{"compound": "uranium boride UB2", "space_group": "P6/mmm", "system": "(11-20)-oriented surface, 10.7 Å film", "method": "PBEsol+SOC", "remark": "doubtful: it includes the strain energy of another functional's geometry", "specific surface energy [J m⁻²]": 3.4}
{"compound": "hafnium cobalt germanide HfCoGe", "space_group": "Pnma", "system": "(001)-oriented surface, 7.1 Å film", "method": "DFT-HSE06", "remark": "doubtful: it includes the strain energy of another functional's geometry", "specific surface energy [J m⁻²]": 2.4}
{"compound": "Br1 Sb1 Sr2", "space_group": "R-3m", "system": "(11-20)-oriented surface, 7.1 Å film", "method": "PET-MAD-S 1.6 (machine-learned potential)", "specific surface energy [J m⁻²]": 0.7}
{"compound": "titanium niobium carbide TiNb3C3", "space_group": "R3m", "system": "(11-20)-oriented surface, 6.2 Å film", "method": "DFT-HSE06", "remark": "doubtful: it includes the strain energy of another functional's geometry", "specific surface energy [J m⁻²]": 3.3}
{"compound": "Mg-La-Co compound MgLa2Co2", "space_group": "Immm", "system": "(010)-oriented surface, 11.4 Å film", "method": "DFT-HSE06", "remark": "doubtful: it includes the strain energy of another functional's geometry", "specific surface energy [J m⁻²]": 0.9}
{"compound": "IrCo4Pt", "space_group": "P-3m1", "system": "(11-20) surface, 7.8 Å film", "method": "DFT-HSE06", "remark": "doubtful: it includes the strain energy of another functional's geometry", "specific surface energy [J m⁻²]": 2.0}
{"compound": "Co-Pt-Ni compound Co2Pt3Ni4", "space_group": "C2/m", "system": "(100)-oriented surface, 10.4 Å film", "method": "DFT-r2SCAN", "specific surface energy [J m⁻²]": 2.4}
{"compound": "Sc-Ir-Ga compound Sc5Ir4Ga", "space_group": "P4/mmm", "system": "(110)-oriented surface, 6.8 Å film", "method": "DFT (LDA)", "remark": "doubtful: it includes the strain energy of another functional's geometry", "specific surface energy [J m⁻²]": 2.1}
{"compound": "Fe-Ga compound Fe2Ga3", "space_group": "P-3m1", "system": "(0001)-oriented surface, 19.5 Å film", "method": "DFT-PBEsol", "specific surface energy [J m⁻²]": 1.8}
{"compound": "V-Co-Pt-Pd compound VCoPtPd", "space_group": "I-4m2", "system": "(100)-oriented surface, 3.7 Å film", "method": "DFT-r2SCAN", "remark": "doubtful: it includes the strain energy of another functional's geometry", "specific surface energy [J m⁻²]": 2.2}
{"compound": "Ti2In2N", "space_group": "R-3m", "system": "(11-20) surface, 9.4 Å film", "method": "DFT-PBEsol", "specific surface energy [J m⁻²]": 1.5}
{"compound": "W-Rh-Cu compound WRh2Cu", "space_group": "I4/mmm", "system": "(100)-oriented surface, 5.8 Å film", "method": "r²SCAN+SOC", "specific surface energy [J m⁻²]": 2.9}
{"compound": "strontium copper silicide SrCu3Si2", "space_group": "P6_3/mmc", "system": "(10-10)-oriented surface, 3.5 Å film", "method": "vdW-DF-cx", "remark": "doubtful: it includes the strain energy of another functional's geometry", "specific surface energy [J m⁻²]": 1.6}
{"compound": "C1 Si8 Sn1", "space_group": "Cm", "system": "(010)-oriented surface, 5.6 Å film", "method": "SCAN", "remark": "doubtful: it includes the strain energy of another functional's geometry", "specific surface energy [J m⁻²]": 1.3}
{"compound": "Hf-Pt-Pd compound Hf2Pt3Pd", "space_group": "P4mm", "system": "(110)-oriented surface, 9.7 Å film", "method": "r²SCAN+SOC", "remark": "doubtful: it includes the strain energy of another functional's geometry", "specific surface energy [J m⁻²]": 1.6}
{"compound": "Ti-Ta-W-Al compound TiTaWAl", "space_group": "P4mm", "system": "(110)-oriented surface, 4.6 Å film", "method": "DFT-r2SCAN", "specific surface energy [J m⁻²]": 2.4}
{"compound": "lanthanum zinc rhodium germanide LaZnRhGe2", "space_group": "I-4m2", "system": "(100)-oriented surface, 6.2 Å film", "method": "DFT-r2SCAN", "specific surface energy [J m⁻²]": 1.3}
{"compound": "Ga2 In2 S5 Se1", "space_group": "C2", "system": "(100)-oriented surface, 13.9 Å film", "method": "DFT-HSE06", "remark": "doubtful: the cells may differ in a second way, such as a distortion that only some of them made, so their differences needn't come from the stated change", "specific surface energy [J m⁻²]": 0.0}
{"compound": "MgTiAuAg", "space_group": "F-43m", "system": "(110) surface, 9.1 Å film", "method": "GAM", "remark": "doubtful: it includes the strain energy of another functional's geometry", "specific surface energy [J m⁻²]": 1.4}
{"compound": "YbHgSn", "space_group": "P63mc", "system": "(11-20) surface, 7.2 Å film", "method": "DFT-HSE06", "remark": "doubtful: it includes the strain energy of another functional's geometry", "specific surface energy [J m⁻²]": 0.8}
{"compound": "barium copper silicide BaCu2Si", "space_group": "Pmmn", "system": "(100)-oriented surface, 8.3 Å film", "method": "GAM", "remark": "doubtful: it includes the strain energy of another functional's geometry", "specific surface energy [J m⁻²]": 0.7}
{"compound": "Mg-Hf-Sn compound MgHfSn2", "space_group": "R-3m", "system": "(11-20)-oriented surface, 8.3 Å film", "method": "DFT-PBEsol", "specific surface energy [J m⁻²]": 1.0}
{"compound": "Ti-Pt-Pd-Au compound TiPtPdAu", "space_group": "I-4m2", "system": "(100)-oriented surface, 3.9 Å film", "method": "r²SCAN+SOC", "remark": "doubtful: it includes the strain energy of another functional's geometry", "specific surface energy [J m⁻²]": 1.9}
{"compound": "NbW8", "space_group": "I4/mmm", "system": "(100) surface, 4.8 Å film", "method": "HSE12", "remark": "doubtful: it includes the strain energy of another functional's geometry", "specific surface energy [J m⁻²]": 4.9}
{"compound": "Ba-Ir-Cu compound BaIrCu", "space_group": "C2/m", "system": "(100)-oriented surface, 21.2 Å film", "method": "rVV10", "remark": "doubtful: it includes the strain energy of another functional's geometry", "specific surface energy [J m⁻²]": 0.7}
{"compound": "Cu2 S1 Se2 Si1", "space_group": "Cmc2_1", "system": "(100)-oriented surface, 17.0 Å film", "method": "MS-PBEl", "remark": "doubtful: it includes the strain energy of another functional's geometry", "specific surface energy [J m⁻²]": 0.0}
{"compound": "palladium aluminum antimonide Pd8Al2Sb", "space_group": "C2/m", "system": "(100)-oriented surface, 13.2 Å film", "method": "DFT-PBEsol", "specific surface energy [J m⁻²]": 1.8}
{"compound": "tetragonal CePdAl3", "system": "(100)-oriented surface, 4.3 Å film", "method": "MS-PBEl", "remark": "doubtful: it includes the strain energy of another functional's geometry", "specific surface energy [J m⁻²]": 1.4}
{"compound": "Ta2Al", "space_group": "I4/mcm", "system": "(101) surface, 13.9 Å film", "method": "r²SCAN-L", "remark": "doubtful: it includes the strain energy of another functional's geometry", "specific surface energy [J m⁻²]": 2.5}
{"compound": "Sn2SiGe2", "space_group": "C2/m", "system": "(110) surface, 9.7 Å film", "method": "PET-OMAD-S (machine-learned potential)", "remark": "doubtful", "specific surface energy [J m⁻²]": 0.6}
{"compound": "zinc arsenide ZnAs2", "space_group": "P4_32_12", "system": "(100)-oriented surface, 8.0 Å film", "method": "DFT-r2SCAN", "specific surface energy [J m⁻²]": 0.8}
{"compound": "Ag2 Hg1 S3 Sn1 Te1", "space_group": "Cm", "system": "(010)-oriented surface, 4.1 Å film", "method": "DFT-HSE06", "specific surface energy [J m⁻²]": 0.3}